Calculated properties

Crystal & System & Functional & Remark & Result \\
\hline
rearranged form of amorphous Si3N4 with F and NH, after replacing 5.2 N per nm² by 3 F each & reaction N(surface) + 3/2 F2(g) → 3 F(surface) + 1/2 N2(g), surface area of 1.16 nm² per cell & HSE06//r2SCAN+rVV10 & not checked against measurements; a rebuilt layer, which a real surface needn't reach; its edge-sharing tetrahedra may be unusually reactive; one patch of a glass that a learned potential made & mean reaction energy (from zero up to this coverage) -10.70 eV \\
initially bare InP(110), after adsorbing 8.2 HBr per nm² & reaction HBr(g) → HBr(surface, split or whole), 1.47 nm² cell & RPA@PBEsol//r2SCAN+rVV10 & r2SCAN+rVV10 missed its lab check on metals; a rebuilt layer, which a real surface needn't reach & mean reaction energy (from zero up to this coverage) -1.21 eV \\
clean Mo(110) surface after uptake of 3.6 F atoms/nm² & reaction 1/2 F2(g) → F(surface), surface area of 0.84 nm² per cell & r2SCAN+rVV10 & this method missed its lab check & mean reaction energy (from zero up to this coverage) -4.37 eV; mean reaction energy (from 1.2 per nm² up to this coverage) -4.40 eV \\
initially bare wurtzite ZnO (10-10) (1.5 nm⁻² O → S) & reaction O(surface) + H2S(g) → S(surface) + H2O(g), surface area of 1.34 nm² per cell & RPBE//r2SCAN+rVV10 & not checked against measurements & mean reaction energy (from zero up to this coverage) -1.11 eV; mean reaction energy (from 0.7 per nm² up to this coverage) -1.11 eV \\
surface formed by adsorbing H atoms on bare bixbyite In2O3(111) at an areal density of 10.1 nm⁻² & reaction 1/2 H2(g) → H(surface), surface area of 1.78 nm² per cell & HSE06//r2SCAN+rVV10 & not checked against measurements; a rebuilt layer, which a real surface needn't reach; electrons probably enter the slab's conduction band, so it's sensitive to the cell and method & mean reaction energy (from zero up to this coverage) -0.33 eV; mean reaction energy (from 6.8 per nm² up to this coverage) -0.46 eV \\
clean Al(110) surface after uptake of 1.1 F atoms/nm² & reaction F(g) → F(surface), surface area of 0.90 nm² per cell & rev-vdW-DF2//r2SCAN+rVV10 & r2SCAN+rVV10 missed its lab check & mean reaction energy (from zero up to this coverage) -5.52 eV \\
initially bare Ru(0001), after adsorbing 7.9 N per nm² & reaction NH3(g) → N(surface) + 3/2 H2(g), 0.76 nm² cell & r2SCAN+rVV10 & this method missed its lab check & mean reaction energy (from zero up to this coverage) 0.21 eV \\
clean Ir(100) surface after uptake of 20.4 H atoms/nm² & reaction 1/2 H2(g) → H(surface), surface area of 1.18 nm² per cell & RPBE//r2SCAN+rVV10 & r2SCAN+rVV10 missed its lab check & mean reaction energy (from zero up to this coverage) -0.42 eV; mean reaction energy (from 13.6 per nm² up to this coverage) -0.20 eV \\
initially bare amorphous InGaZnO4 surface after substitution of 2 F for each of 6.0 O atoms per nm² & reaction O(surface) + 2 HF(g) → 2 F(surface) + H2O(g), surface area of 1.16 nm² per cell & RPA@PBEsol//r2SCAN+rVV10 & not checked against measurements; one patch of a glass that a learned potential made & mean reaction energy (from zero up to this coverage) -1.62 eV \\
initially bare amorphous Al2O3 surface after substitution of 2 F for each of 9.9 O atoms per nm² & reaction O(surface) + 2 HF(g) → 2 F(surface) + H2O(g), surface area of 1.11 nm² per cell & (RPA+rSE)@PBEsol//r2SCAN+rVV10 & not checked against measurements; a rebuilt layer, which a real surface needn't reach; one patch of a glass that a learned potential made; the slab may be too thin & mean reaction energy (from zero up to this coverage) -1.81 eV \\
rearranged form of bare C54-TiSi2(001), after adsorbing 23.0 H per nm² & reaction 1/2 H2(g) → H(surface), 1.57 nm² cell & rev-vdW-DF2//r2SCAN+rVV10 & not checked against measurements; a rebuilt layer, which a real surface needn't reach & mean reaction energy (from zero up to this coverage) -0.11 eV; mean reaction energy (from 15.3 per nm² up to this coverage) -0.03 eV \\
reconstructed, initially bare β-Ga2O3(010) surface with 5.1 HF/nm² adsorbed & reaction HF(g) → HF(surface, split or whole), surface area of 1.37 nm² per cell & r2SCAN+rVV10 & not checked against measurements; a rebuilt layer, which a real surface needn't reach & mean reaction energy (from zero up to this coverage) -2.11 eV; mean reaction energy (from 2.9 per nm² up to this coverage) -1.86 eV \\